| formula | symmetry | case | functional | mean density of states in a window of roughly ±0.2 eV centred on EF [states/eV per atom] | mean Fermi velocity ⟨vF⟩ [10⁵ m/s] |
|---|---|---|---|---|---|
| rocksalt hafnium(III) nitride | - | at 4.5 GPa | PBE+SOC | 0.296 | 10.88 |
| Ti2In | I4/mmm | on the lattice of Ti2Cd | LDA | 1.074 | 2.957 |